[PET-OMAD-S+D3(BJ) (machine-learned potential)] Cd2Mg2S3Te (R3m): minimum optical phonon frequency ω_min at the Γ point (imaginary modes negative) = 26.40 cm^-1, lattice thermal conductivity (κxx + κyy + κzz)/3 at room temperature = 3.013 W/mK, lattice contribution to the thermal conductivity normal to the c axis at room temperature = 4.055 W/mK, κL along the c axis at room temperature = 0.928 W/mK, direction-averaged lattice contribution to the thermal conductivity at room temperature with every element isotopically pure = 3.069 W/mK
[vdW-DF] WGe2 (I4/mmm): minimum optical phonon frequency ω_min at the Γ point (imaginary modes negative) = 140.9 cm^-1